Calculations on the reaction (Cp)* → cyclo[CCHCHCHCH]* + H* on Al/Cu-terminated η2-CuAl(001) (axes b < c < a) with RPBE//rev-vdW-DF2 yield an Ea from the adsorbed reactant of 1.37 eV.
With transition-state theory on r²SCAN+rVV10 with PBEsol's prefactor, we obtain for a single Pd adatom at a B step (with a triangular microfacet) of Hf(0001) (remark: this method missed its lab check on barriers; the slab's magnetism may be an artefact; only a scale, as the barrier is under 3 kT) an edge-diffusion jump rate per path along the base of the step at 400 °C of 7.3e+10 s⁻¹.
With HSE06 on r²SCAN geometries, we obtain for an In atom (bonded to 5 O; to 6 O without the defect; 2.53 Å from the defect) at an O vacancy (charge +2; the missing O was bonded to 1 In and 2 Ga; nearest metals Ga at 1.8 Å, Ga at 2.3 Å, In at 2.5 Å, In at 3.1 Å and In at 3.4 Å) in amorphous In-Ga oxide (In:Ga = 1:1) (remark: such values missed their lab check, which had only other elements; a learned potential made the glass) a ¹¹⁵In C_Q of 100 MHz.
With HSE06-D3(BJ)//r²SCAN+rVV10, we obtain for the etch step (*Ge)2(*GeBr)GeBr + NH3(g) → (*Ge)2(*GeBr)Ge(NH2) + HBr(g) (NH3 replacing Br) on Ge(100)-2×1 with the dangling bond of every dimer atom saturated by one Br (simulation cell of 1.28 nm²) (remark: r2SCAN+rVV10 missed its lab check on barriers; a higher saddle may lie on the way; no saddle was found) an activation energy from the adsorbed state of 1.10 eV and an overall barrier height (greatest energy of any state above any preceding one, desorption steps included) of 1.10 eV.
With r2SCAN, we obtain for a freestanding (0001) thin film (t = 1.31 nm) of hexagonal TaSi2 in P6222 (6 atomic layers thick, [11-20] transport direction, T = 300 K) (remark: not checked against measurements) a ballistic-limit G/W (chemical potential shift Δμ = -0.2 eV) of 10.2 G₀/nm, a ballistic-limit G/W (chemical potential shift Δμ = -0.1 eV) of 9.62 G₀/nm, a ballistic-limit G/W (chemical potential shift Δμ = +0.1 eV) of 9.35 G₀/nm and a ballistic-limit G/W (chemical potential shift Δμ = +0.2 eV) of 8.91 G₀/nm.
With HSE06, we obtain for V_O–2H complex near the interface of a-HfO2 on a-SiO2 (1.5 Å from interface 1 on the amorphous SiO2 side) (remark: one site in one model) a total spin moment in charge state 0 of 0.00 μB.
Calculations on one Ne atom on free-standing monolayer 1H-MoSe2 with one Se vacancy in the upper face with rev-vdW-DF2 on r²SCAN+rVV10 geometries (remark: r2SCAN+rVV10 missed its lab check on the few such cases measured; bonds of the sheet break open; new bonds form within the sheet; partly strain, at r2SCAN+rVV10's lattice constant) yield a permeation transition-state energy relative to the gas phase of 6.30 eV, an Eb for crossing the sheet from the upper-side physisorption well of 6.36 eV and a barrier Eb from the well in the pore to the highest-energy point of the transit of 3.95 eV.
With r²SCAN-D4/SMD//B3LYP-D4, we obtain for the aqueous cleavage of the Ge-Ge bond of GeH2(GeH3)-GeH3 (a cluster model of germanium) by HF2⁻ (2 further explicit waters, etchant at 1 mol/L, direct path with no adduct) (remark: this method missed its lab check) a reactant-complex free energy at 25 °C, referenced to the free reactants of 28.3 kJ mol⁻¹, a Gibbs energy of the transition state relative to the separated reactants (2 Ge-F bonds form, Ge-Ge breaks and H transfer, 25 °C) of 150.8 kJ/mol and a G_rel of the product complex (25 °C, reference: infinitely separated reactants) of 40.0 kJ mol⁻¹.